We ran DFT-r2SCAN on Ca₂MgN₂ in No. 60 and found that its formation energy from the elements is -0.93 eV atom⁻¹. When KAlW2O8 in P-3m1 is calculated with DFT-r2SCAN, the calculated band gap Eg is 5.20 eV. We ran r2SCAN+rVV10 on Cu2GaTe2I in I-4m2 and found that its calculated band gap Eg is 0.44 eV. When CsBH₄ in No. 129 is calculated with r2SCAN+rVV10, the V/N is 13.9 Å^3/atom. When Heusler ScNi₂Sn in No. 225 is calculated with DFT-r2SCAN, the density ρ is 7.80 g cm⁻³, the signed distance to the hull of all other phases (positive above) is 4 meV per atom, the energy of cohesion is 4.68 eV atom⁻¹ and the DOS(EF) is 0.57 per eV per atom. When Nb4C3S in P3m1 is calculated with PBEsol with the coupling to phonons, the Sommerfeld constant γ is 12.09 mJ/(mol K²). We ran r2SCAN+rVV10 on CaCd2Sb2 in P-3m1 and found that its ε(0) is 21.9. We ran r2SCAN, harmonic on SrCaPb in No. 62 (element: Sr) and found that its RMS displacement of Sr along one axis at 298 K (r2SCAN) is 0.126 Å. When LuSI in Pmmn is calculated with vdW-DF-cx, the V/N is 31.8 Å^3/atom. When In₃Pb₄ in No. 166 is calculated with DFT (LDA), the calculated band gap Eg is 0.00 eV. When Li₃AgH₂ in No. 164 is calculated with r2SCAN, from the optical spectrum, the ωp,intra is 4.98 eV. We ran DFT-r2SCAN on Sc₂CCl₂ in No. 166 (temperature: 600, doping: 20) and found that its electron power factor ratio, most favorable axis to randomly oriented grains is 1.50. When Pb₂FeVO₆ in No. 8 is calculated with r2SCAN+U, the total magnetic moment per atom is 0.00 μB/atom. We ran DFT-r2SCAN on RhSCl in F-43m (temperature: 300) and found that its proportion of heat-carrying phonon scattering due to four-phonon interactions in an r2SCAN BTE calculation at 300 K is 3 % and its mean free path above which phonons carry half of the heat at 300 K (Boltzmann transport, r²SCAN) is 93.7 nm. We ran r2SCAN+rVV10 on Ba2HfSe4 in I4/mmm (remark: without LO-TO splitting) and found that its highest-frequency Γ mode without LO–TO splitting is 242 1/cm. We ran r2SCAN+rVV10 on HgCrO₄ in No. 15 and found that its V/N is 13.5 Å^3/atom.